{"formula": "MnFe4", "sg": "Fmmm", "case": "(010) surface, 7.8 Å film", "xc": "PBEsol", "remark": "doubtful", "N(E) within ~0.2 eV of E_F [states/eV per atom]": 1.105, "spin polarization ratio near the Fermi energy [%]": 3.55, "maximum spin magnetic moment on a single atom [μB]": 2.554}
{"formula": "Zr2Sn", "sg": "Pnma", "case": "(100) surface, 11.8 Å film", "xc": "mTASK", "N(E) within ~0.2 eV of E_F [states/eV per atom]": 0.831}
{"formula": "Ti3Ni3GeSi2", "sg": "P-62m", "xc": "HSE06", "N(E) within ~0.2 eV of E_F [states/eV per atom]": 0.369}
{"formula": "TaSnSe2", "sg": "P63/mmc", "case": "(11-20) face, 6.8 Å film", "xc": "rev-vdW-DF2", "N(E) within ~0.2 eV of E_F [states/eV per atom]": 0.296}
{"formula": "BaMgCu2", "sg": "R-3m", "case": "(11-20) face, 9.0 Å film", "xc": "r2SCAN", "N(E) within ~0.2 eV of E_F [states/eV per atom]": 0.555}
{"formula": "Y4AlCl5", "sg": "C2/m", "case": "(010) face, 5.6 Å film", "xc": "HSE06", "N(E) within ~0.2 eV of E_F [states/eV per atom]": 0.532}
{"formula": "NbMo3S4Se4", "sg": "Cm", "case": "sheet, 2 layers", "xc": "rVV10", "N(E) within ~0.2 eV of E_F [states/eV per atom]": 0.364}
{"formula": "Ti2RhSi2", "sg": "C2/m", "xc": "PBEsol", "N(E) within ~0.2 eV of E_F [states/eV per atom]": 0.679}
{"formula": "Hf2VS4Te2", "sg": "C2/m", "case": "two-dimensional (2D) nanosheet, 1 layer", "xc": "PBEsol+SOC", "remark": "doubtful", "N(E) within ~0.2 eV of E_F [states/eV per atom]": 0.520}
{"formula": "Ta2CN", "sg": "Cmc21", "case": "(110) surface, 12.4 Å film", "xc": "PBEsol", "N(E) within ~0.2 eV of E_F [states/eV per atom]": 0.487}
{"formula": "Zr4CSb2As", "sg": "P-3m1", "case": "(11-20) face, 5.4 Å film", "xc": "PBEsol", "N(E) within ~0.2 eV of E_F [states/eV per atom]": 0.557}
{"formula": "PtAgBi2", "sg": "P-3m1", "case": "(10-10) surface, 11.5 Å film", "xc": "LDA", "N(E) within ~0.2 eV of E_F [states/eV per atom]": 0.429}
{"formula": "SnTe5", "sg": "P2/m", "case": "(100) face, 21.9 Å film", "xc": "optB86b-vdW", "N(E) within ~0.2 eV of E_F [states/eV per atom]": 0.669}
{"formula": "Zr2NiCu", "sg": "P21/m", "case": "(010) face, 8.3 Å film", "xc": "mBEEF", "N(E) within ~0.2 eV of E_F [states/eV per atom]": 0.908}
{"formula": "MoPt2", "sg": "Immm", "case": "(110) face, 9.0 Å film", "xc": "HSE06", "N(E) within ~0.2 eV of E_F [states/eV per atom]": 0.429}
{"formula": "HfAuN", "sg": "I4/mmm", "case": "(100) face, 7.7 Å film", "xc": "optB88-vdW", "remark": "doubtful", "N(E) within ~0.2 eV of E_F [states/eV per atom]": 0.369}
{"formula": "Ti3Se", "sg": "Cmcm", "case": "(010) face, 4.7 Å film", "xc": "mBEEF", "N(E) within ~0.2 eV of E_F [states/eV per atom]": 0.895}
{"formula": "Ag4Zn5Al", "sg": "P4/mmm", "case": "(110) surface, 7.9 Å film", "xc": "BEEF-vdW", "N(E) within ~0.2 eV of E_F [states/eV per atom]": 0.336}
{"formula": "CaNiPN", "case": "film with its surfaces parallel to the (100) planes, about 7 Å thick (on the ordered crystal's own axes), with Pb for the outermost Ca", "xc": "PBEsol", "N(E) within ~0.2 eV of E_F [states/eV per atom]": 0.428}
{"formula": "MgAgCu2", "case": "film with its surfaces parallel to the (100) planes, about 10 Å thick ({110} on the underlying tetragonal axes), with Pd for the outermost Ag", "xc": "PBEsol", "remark": "doubtful", "N(E) within ~0.2 eV of E_F [states/eV per atom]": 0.324}
{"formula": "ZrRuIn", "sg": "Cmcm", "xc": "HSE06", "N(E) within ~0.2 eV of E_F [states/eV per atom]": 0.530}
{"formula": "La2Ni2Zn", "sg": "Immm", "case": "(100) face, 4.3 Å film", "xc": "HSE06", "N(E) within ~0.2 eV of E_F [states/eV per atom]": 0.983}
{"formula": "AgInSn", "sg": "R3m", "case": "(11-20) surface, 5.0 Å film", "xc": "HSE06", "remark": "doubtful", "N(E) within ~0.2 eV of E_F [states/eV per atom]": 0.409}
{"formula": "Ba2MoO4", "sg": "I4/mmm", "case": "(001) face, 13.5 Å film", "xc": "OFR2", "N(E) within ~0.2 eV of E_F [states/eV per atom]": 0.494}